HSE06@PBE predicts that the (11-20) surface of Li2HCl (space group R-3m) (11.6 Å film) has an electron affinity of 1.54 eV.

r2SCAN gives Na3LiN12 (space group C2/m) a density of 1.956 g/cm³, a mean distance to the nearest neighbour of 1.480 Å, a lattice constant a of 10.16 Å, a lattice constant b of 7.077 Å, a lattice constant c of 6.764 Å and a β of the conventional cell of 121.6 °.

HSE03 gives a sheet of WMo2S6 a computed widest gap near the Fermi level of 1.918 eV and a computed gap between filled and empty levels of 1.918 eV.

r²SCAN+rVV10 predicts that a Ni dopant on a Co site in CoPtPdCu (space group P4mm, tetragonal) (substituted fraction x = 1/8) (remark: doubtful) has a net spin moment of the cell of 20.44 μB.

PBEsol predicts that a Zn dopant on a Ga site (site 3 of 3) in Y2Au3Ga4Al (space group C222, orthorhombic) (substituted fraction x = 1/12) has a density of states within about 0.4 eV of the Fermi level of 0.393 states/eV per atom.

HSE06 predicts that the (11-20) surface of InGa3AsSb3 (space group R3m) (4.3 Å film) (remark: doubtful: it includes the strain energy of another functional's geometry) has a surface energy of 0.36 J/m2.

MACE-MPA-0 (machine-learned potential) gives a (110)-oriented surface of ordered Cd0.5Zn0.5S (space group Pmn2_1, orthorhombic) (13.7-Å-thick slab) a surface energy of 0.30 J/m2.

PBEsol predicts that V2W5 (space group C2/m, monoclinic) has a volume of 14.9 Å³/atom.

HSEsol gives a (311)-oriented surface of L12 Pt3Ag (space group Pm-3m, cubic) (4.8-Å-thick slab) a density of states within about 0.2 eV of the Fermi level of 0.518 states/eV per atom.

HSE06 predicts that a (10-10)-oriented surface of Zr3Ti3SiAs2 (space group P-62m, hexagonal) (17.9-Å-thick slab) has a work function of 3.64 eV.

r2SCAN predicts that a S dopant on a P site (3-fold site) in RhNiP (space group P31m, trigonal) (substituted fraction x = 1/9) has a lattice constant a of 5.949 Å, a lattice constant c of 3.501 Å, a mean distance from the doped site to its 3 nearest neighbours of 2.160 Å and a change in volume per atom of 0.756 %.

optB88-vdW gives GaAl2P3 (space group P31m, trigonal) a computed band gap of 1.73 eV.

SevenNet-0 (machine-learned potential) predicts that Hf2CrSi2 (space group P4/mbm, tetragonal) has a lowest optical phonon at the zone centre (negative if imaginary) of 58.28 cm⁻¹.

HISS predicts that Fe4Pd3Pt2 (space group Imm2, orthorhombic) has a computed band gap of 0.00 eV.

PBEsol+DMFT predicts that ZrTi2TaN (space group P4/mmm) has a computed band gap of 0.00 eV.

BEEF-vdW predicts that Mg substituting for Pb in β-PbO2 (space group P42/mnm) (12.5% Mg) (remark: doubtful: the run may have ended in a false, metastable or unconverged electronic or spin state) has a net spin moment of the cell of 0.111 μB and a largest spin moment on one atom of 0.152 μB.